Computed values

Crystal  Space group  System  Method  Remark  Result
Fe₂MnAl  I4mm, tetragonal  dilute solid solution of rhodium  DFT (r2SCAN)  it replaces Fe  heat of solution at saturation 0.67 eV; change of volume 3.6 Å³ per solute atom; solute moment 0.3 μB
cementite-type Pd₃Si  -  dilute solid solution of gallium  DFT (r2SCAN)  it replaces Si  heat of solution at saturation 0.09 eV; change of volume 1.8 Å³ per solute atom
luberoite (Pt₅Se₄)  -  dilute solid solution of aluminum  DFT (r2SCAN)  it replaces Pt  heat of solution at saturation 1.24 eV; change of volume 1.2 Å³ per solute atom
Mn2Ge  P63/mmc  dilute Ba solute  DFT (r2SCAN)  it replaces Mn  heat of solution at saturation 4.83 eV; change of volume 35.1 Å³ per solute atom
TiN  -  dilute solid solution of palladium  DFT (r2SCAN)  it replaces Ti  heat of solution at saturation 3.45 eV; change of volume 4.9 Å³ per solute atom
D022 TiAl3  I4/mmm  dilute Mg solute  DFT (r2SCAN)  it replaces Ti  heat of solution at saturation 0.55 eV; change of volume 5.9 Å³ per solute atom
Mo₃Co₂N  P4₁32, cubic  dilute solid solution of copper  DFT (r2SCAN)  it replaces Co  heat of solution at saturation -0.03 eV; change of volume 0.8 Å³ per solute atom
ZrCu₂Zn  Fm3̄m, cubic  dilute solid solution of manganese  DFT (r2SCAN)  it replaces Zn  heat of solution at saturation 0.36 eV; change of volume 3.0 Å³ per solute atom; solute moment 4.0 μB